Simulation summary

Compound & Space group & System & Theory & Remark & Result \\
\hline
HfO2 on SiO2/Si(001) & - & O atom (bonded to 2 Si at 1.60 to 1.61 Å with an angle of 135°; 4.0 Å from the defect's centre; 2.3 Å into the amorphous SiO2 from the SiO2/HfO2 interface nearest the channel's lower face) at an O vacancy (charge 0; 2.5 Å into the amorphous SiO2 from the Si/SiO2 interface at the channel's lower face) in a stack & HSE06 ΔSCF & atoms' shifts narrowly missed their lab check; one small model of the interface; atoms move off their sites & O 1s BE shift vs. the mean BE inside defect-free a-SiO2 on the channel's top surface 0.17 eV \\
zinc-blende GeSi & F-43m & Au on Ge's site, ordered model, charge +1, no free-carrier scattering, 1e20 defects/cm³, 300 K, relaxation-time approximation & HSE06 (partly with r²SCAN force constants) + T-matrix and Boltzmann transport & the same calculation in r2SCAN missed its lab check on dopants that give free carriers; rough, as its electronic state depends on the k-points; the real, disordered material conducts heat much less well; rough, as an atom is too loosely held to be harmonic; the force constants are rough & frequency below which phonons contribute 50% of κ_L 3.5 THz; phonon MFP Λ at κ_cum/κ_L = 50% 26 nm \\
amorphous In-Ga oxide (In:Ga = 2:1) & - & O atom (bonded to 3 In and 1 Ga; 2.94 Å from the defect) at interstitial H (charge +1; as a hydroxyl; nearest metals In at 2.6 Å, In at 2.6 Å, In at 2.8 Å, Ga at 2.8 Å and Ga at 3.0 Å) & HSE06 on r²SCAN geometries & such values missed their lab check; a learned potential made the glass & NQCC C_Q for ¹⁷O -2.71 MHz \\
CH3CCH* dissociating to CH2CCH* + H* on Al/Cu-terminated η2-CuAl(001) (b < c < a) & - & - & harmonic transition-state theory on RPBE//rev-vdW-DF2 & the barrier may be too low, as DFT didn't follow the whole path & log₁₀ of the forward rate constant k_f (s⁻¹) at 200 °C -1.1; log₁₀ of the forward rate constant k_f (s⁻¹) at 300 °C 1.2; log₁₀ of the forward rate constant k_f (s⁻¹) at 400 °C 2.9; log10 of the reverse reaction rate per site in s⁻¹ at unit coverages and 300 °C 5.7; log10 of the reaction probability per gas-surface collision at 300 °C -4.5 \\
adsorbate-free Ir(111) & - & reaction F* + SiMe3* → SiMe3F (ligand's removal by a reducing agent's fragment; following SiMe3F → SiMe3* + F*; the grafted Si is bonded to one Ir of the surface), 1.02 nm² supercell & transition-state theory on rev-vdW-DF2//r²SCAN+rVV10 & not checked against measurements & common logarithm of the reaction rate constant over the barrier (s⁻¹) at T = 100 °C 5.4; common logarithm of the reaction rate constant over the barrier (s⁻¹) at T = 200 °C 7.0; common logarithm of the reaction rate constant over the barrier (s⁻¹) at T = 300 °C 8.0; common logarithm of the reaction rate constant over the barrier (s⁻¹) at T = 400 °C 8.8 \\
gaseous ReO3F & - & name: fluorotrioxorhenium & G0W0@ωB97X-D3(BJ)//ωB97X-D3(BJ) & not checked against measurements & binding energy of occupied level 1, counted from the highest, with levels of like energy grouped 12.6 eV; binding energy of occupied level 2, counted from the highest, with levels of like energy grouped 13.0 eV; binding energy of occupied level 3, counted from the highest, with levels of like energy grouped 13.6 eV; binding energy of occupied level 4, counted from the highest, with levels of like energy grouped 15.0 eV; binding energy of occupied level 5, counted from the highest, with levels of like energy grouped 15.4 eV; binding energy of occupied level 6, counted from the highest, with levels of like energy grouped 16.6 eV \\
amorphous In-Ga-Zn oxide (In:Ga:Zn = 5:1:3) & - & O atom (neighbours Ga at 1.81 Å (which has 4 O), In at 2.10 Å (5 O), In at 2.16 Å (6 O)), defect-free, quenched sample 5 & r2SCAN meta-GGA & not checked against measurements; a learned potential made the glass & O 1s binding energy shift in the initial-state approximation, relative to the O mean in the pristine film 0.04 eV \\
Sb substituting for Si at the coincidence interface of tetragonal WSi2(110) with Ta-terminated WC-type TaN(0001) & - & substituting on the most open Si site, one solute atom per 0.71 nm², matched at 4:9 surface cells, rotated by 0.2°, TaN strained by 3.1% and 2.3% & r2SCAN meta-GGA & not checked against measurements; an idealized interface, with no sites tried inside the TaN & energy change on moving the solute from a substitutional site in bulk WSi2 to the segregation site -0.54 eV \\
O_i near the Al2O3/GaN(0001) interface & - & 3.8 Å into the amorphous Al2O3 from interface 1, the Ga face, (0001), of GaN against Al2O3, bonded to 2 Al + 1 Ga at charge 0, bonded to 2 Al + 1 Ga at charge -2 & HSE06 hybrid DFT & one site in one model; includes a wider rearrangement of the stack; the defect moves or rebonds away from this site; this method missed its lab check & (0/-2) charge transition level above the VBM of GaN 0.95 eV; E_C − E_t (0/-2, GaN) 2.26 eV; Fermi level above the amorphous Al2O3 VBM at which charge states 0 and -2 have equal formation energy 1.49 eV; (0/-2) charge transition level below the CBM of amorphous Al2O3 3.95 eV \\
gaseous Fe(SiH3)(CO) & - & name: carbonyl(silyl)iron & ωB97M-V//ωB97X-D3(BJ) & not checked against measurements; a ground state's spin is unsure; spin-contaminated & adiabatic ionization energy (AIE) including structural rearrangement of the cation 7.57 eV \\
a Ga vacancy near the interface of Al2O3 on As-terminated In0.5Ga0.5As(001) & - & 5.4 Å into the In0.5Ga0.5As from interface 2, the lower As-terminated (001) face of In0.5Ga0.5As against Al2O3, at a site bonded to 4 As & TASK & one site in one model; a metastable level in HSE06; the defect moves or rebonds away from this site; includes a wider rearrangement of the stack; not converged with the cell's size; the same calculation in HSE06 missed its lab check & (+1/0) charge transition level above the VBM of In0.5Ga0.5As 0.35 eV \\
polar orthorhombic (Pca21) Hf0.5Zr0.5O2 & - & film orientation (101), biaxial strain -2%, one Hf16Zr16O64 SQS, switching path: uniform, polar ↔ spacer layer swap & DFT-LDA & not checked against measurements & polarization switching barrier 54.9 meV per formula unit; spontaneous polarisation along c, taken as half the switched charge 60.9 μC/cm2 \\
amorphous multicomponent oxide with In, Ga and Zn cations in a mole ratio of 3:2:1 & - & O atom (bonded to 2 In and 1 Ga; to 2 In and 2 Ga without the defect; 1.74 Å from the defect) at an O vacancy (charge +2; the missing O was bonded to 2 In, 1 Ga and 1 Zn; nearest metals In at 2.3 Å, In at 2.3 Å, Ga at 2.3 Å, Zn at 2.4 Å and Ga at 3.6 Å) & LAK on r²SCAN geometries & such values missed their lab check; a learned potential made the glass; includes a lasting rearrangement of the glass & NQCC C_Q for ¹⁷O 4.61 MHz \\
indium zinc oxide (amorphous, 1 In per 1 Zn) & - & In atom (bonded to 6 O; 3.75 Å from the defect) at an O vacancy holding one H (charge +1; as H on metal; the missing O was bonded to 2 In and 2 Zn; nearest metals Zn at 1.9 Å, In at 2.1 Å, Zn at 2.6 Å, In at 3.0 Å and In at 3.6 Å) & HSE06 on r²SCAN geometries & such values missed their lab check, which had only other elements; a learned potential made the glass & C_Q(¹¹⁵In) 158 MHz \\
amorphous multicomponent oxide with In, Ga and Zn cations in a mole ratio of 2:1:1 & - & O atom (bonded to 1 In, 1 Ga and 1 Zn; 3.01 Å from the defect) at an O vacancy with one H 3.1 Å away (charge -1; as H on metal; the missing O was bonded to 1 Ga and 2 Zn; the metals nearest to the vacant site are Zn at 1.6 Å, Ga at 1.6 Å, Zn at 2.2 Å, Zn at 2.6 Å and In at 3.3 Å) & LAK on r²SCAN geometries & such values missed their lab check; a learned potential made the glass; the structure isn't a minimum in HSE06; it may ionize in a larger cell; metals trap two of the electrons, and in HSE06 such forms are almost never as stable as charge +1 & NQCC C_Q for ¹⁷O 3.78 MHz \\
bare Al(111) & - & C atom (in C12H10Co2O6; bonded to H, C and 2 Co) of reacted dicobalt hexacarbonyl tert-butylacetylene (rearranged), coverage 0.91 per nm² & r²SCAN ΔSCF on r²SCAN+rVV10 geometries & its lab check passed, but had no case like this; other products may be lower; a charge-transfer final state, so the main line may lie higher & C 1s binding energy (referenced to the Fermi level, calibrated to one measured line) 284.03 eV \\
gallium zinc oxide (amorphous, 2 Ga per 1 Zn) & - & 14 non-hydroxyl O atoms (those within 4 Å of the defect) at interstitial H (charge +1; as a hydroxyl; nearest metals Zn at 2.3 Å, Ga at 2.4 Å, Zn at 2.8 Å, Ga at 3.0 Å and Ga at 3.1 Å) & r2SCAN meta-GGA & not checked against measurements; a learned potential made the glass; without the cell's charged background, about 0.2 eV higher per unit of positive charge & site-averaged initial-state O 1s CLBE shift relative to the same sites without the defect 0.06 eV \\
sublimation 1/2 Fe2(C9H20N3)2(hmds)2(s) → FeC15H38N4Si2(g) (C9H20N3 has SMILES CCN(CC)C(=[N-])N(CC)CC) & - & molecular crystal in the P-1 structure, primitive cell of 2 formula units & r²SCAN-D4//rev-vdW-DF2 & the same calculation in rev-vdW-DF2 missed its lab check on differences between like compounds; the crystal's bond lengths may be wrong, to judge by measurements & magnitude of the static lattice energy (vibrations neglected) 234.2 kJ mol⁻¹; ΔH_sub(298 K) estimated as ΔE_static − 2RT 229.3 kJ mol⁻¹ \\
Ta4N5 & I4/m & Bi on Ta's site & r2SCAN meta-GGA & - & QTAIM atomic charge q(Bi) 1.70 e; Bi site moment, m(Bi) 0 μB; relaxation volume 13.2 Å³; shortest bismuth-nitrogen distance 2.25 angstrom \\
Sc(N(CH3)2)3 adsorbed on Al/Sc-terminated Al3Sc(111) precovered with 15.3 Al per nm² & - & 2.03 nm² cell & optB88-vdW//rev-vdW-DF2 & the same calculation in rev-vdW-DF2 missed its lab check on clean surfaces; the surface itself rearranges; an adsorbed state may be short-lived & E_ad (negative = bound) -4.89 eV; change in adsorbate binding energy from the clean surface (positive = weakened, negative = strengthened) -1.96 eV \\
rocksalt magnesia & - & B_Mg-B_Mg, charge -1, spin 1/2, about C2v symmetry, nucleus: Mg with 6 O at 1.91 to 2.14 Å, 4.4 Å from the atom with the most spin, mean of 2 alike & HSE06 hybrid DFT & the isotropic part lacks core polarization & isotropic part of the ²⁵Mg hyperfine tensor -5.25 MHz; axial component b of the ²⁵Mg hyperfine tensor (A_∥ = A_iso + 2b) -0.40 MHz \\
beta-Si3N4 & P63/m & Al on Si's site next to O on N's site, on the N site with 3 Si neighbours at a mean 1.73 Å, net spin 1 μB at charge -1 and 0 μB at charge -2 & r2SCAN meta-GGA & one charge is never the lowest (negative U); the pair isn't bound at some charges; such values missed their lab check & full width at half maximum of the emission band at 0 K for hole capture at charge -2 0.62 eV \\
bixbyite indium sesquioxide & - & Hf_In-F_i, charge +1, spin 1/2, on the In site with 6 O at a mean 2.19 Å, about C1 symmetry, nucleus: In with 6 O at 2.11 to 2.34 Å, 2.34 Å from the atom with the most spin & HSE06 hybrid DFT & a lower, rearranged state exists & Voronoi spin population of the atom -0.003 electrons; N_s↑ − N_s↓ in the atom's PAW sphere -0.002 electrons; p-orbital spin population in the atom's PAW sphere -0.003 electrons \\
indium zinc oxide (amorphous, 1 In per 2 Zn) & - & In atom (bonded to 5 O; 2.75 Å from the defect) at interstitial H (charge +1; as a hydroxyl; nearest metals Zn at 2.3 Å, Zn at 2.5 Å, In at 2.7 Å, In at 2.7 Å and In at 2.7 Å) & r2SCAN meta-GGA & such values missed their lab check, which had only other elements; a learned potential made the glass; the sign means little, as η is near 1 & C_Q(¹¹⁵In) -164 MHz; EFG asymmetry parameter η 0.92 \\
Ge–Ge bond-breaking reaction of NH4⁺/HF2⁻ with GeH(GeH3)(OH)-GeH3, a cluster model for germanium, in water & - & adduct-free direct pathway, 1 M etchant as a preformed complex, 3 added explicit waters & r²SCAN-D4/SMD//B3LYP-D4 & this method missed its lab check & G(reactant complex) − G(separated reactants) at 25 °C 20.4 kJ mol⁻¹; Gibbs energy of the transition state relative to the separated reactants (Ge-F forming, Ge-Ge breaking and H transfer, 25 °C) 132.9 kJ mol⁻¹; Gibbs free energy change from the separated reactants to the product complex at 25 °C 5.4 kJ mol⁻¹ \\
amorphous multicomponent oxide with In, Ga and Zn cations in a mole ratio of 5:1:6 & - & Zn atom (bonded to 4 O; 3.67 Å from the defect) at an O vacancy holding one H (charge +1; as H on metal; the missing O was bonded to 2 In and 1 Ga; nearest metals Ga at 1.8 Å, In at 2.5 Å, In at 2.5 Å, Zn at 3.2 Å and In at 3.6 Å) & HSE06 on r²SCAN geometries & such values missed their lab check; a learned potential made the glass & nuclear quadrupole coupling constant C_Q of ⁶⁷Zn 19.6 MHz \\
Ti–O bond cleavage in Ti(OH)3-OTi(OH)3 (a cluster model of TiO2) by HF2⁻ in aqueous solution & - & 6 additional explicit waters, etchant concentration 1 mol/L, via initial coordination of the entering group to the metal & r²SCAN-D4/SMD//B3LYP-D4 & this method missed its lab check; includes the metal's uptake of water; the metal may hold too few waters; forms with a further bridge, which can be much lower, were left out & Gibbs free energy change from the separated reactants to the product complex at 25 °C -25.2 kJ mol⁻¹ \\
bilayer of MoSiGeN4 (N-Ge-N-Mo-N-Si-N from the bottom) on WSi2N4 in AbBcBbA BcCaCcB stacking & - & stacking order: bottom → top, anions: uppercase, in-plane lattices: strained to match & optB86b-vdW & not checked against measurements & theoretical energy gap 0.6 eV \\
Al8SbAs7 & F-43m & point defect P_i, alloy with ordered site occupancies & r2SCAN meta-GGA & the guest may have taken a host atom's site & nearest-neighbour P–Al distance, charge state +3 2.42 angstrom \\
beta-Ga2O3 & C2/m & W on Ga's site, octahedral Ga site, charge +2, 1 unpaired electron & HSE06 (partly with r²SCAN force constants) + T-matrix & not checked against measurements; the defect's scattering is probably a little low; a charged defect's resonance can depend on the cell's size; leaves out scattering by the defect's spin or reorientation & lowest phonon scattering resonance frequency (sharp or broad) from phase-shift analysis 2.5 THz \\
added nitrogen atom in amorphous TiN & - & one simulation cell, preferred (lowest-energy) site, with Ti at 1.97, 2.01, 2.06, 2.18, 2.37 Å, ZPE neglected & RPBE on rescaled r²SCAN geometries & not checked against measurements; a most stable site has a host atom moved to another place, and a lower one may have been missed; a learned potential made the glass & solution energy E_sol at the lowest-energy site (per atom, referenced to N2 gas) -1.75 eV \\
aminated monoclinic-phase HfO2(001) surface with 3.8 nm⁻² bridging NH2 plus 3.8 nm⁻² bridging OH & - & band of the twist of NH2 bonded to two Hf (mixed with the wag of NH2 bonded to two Hf; 3 modes per cell) at the reacting site before the step N-H* + HfCl4 → N-HfCl3* + HCl, 1.1 nm² surface cell & DFT (PBEsol) & not checked against measurements & surface-normal component of the infrared intensity per cell 3.5 km/mol \\